Computed values

- PbCd3Se2TeS (Fmm2): WC (remark: doubtful: it includes the strain energy of another functional's geometry) energy of mixing ΔE_mix (reference states: PbCd3Se2Te2 and PbCd3Se2S2, both in space group Pmm2) -2.806 meV per atom
- Cd6Pb2SSe4Te3 (Fmm2): r2SCAN (remark: doubtful: the cell and its end members may not have kept one structure) energy of mixing ΔE_mix (reference states: PbCd3Se2Te2 and PbCd3Se2S2, both in space group Pmm2) -3.602 meV per atom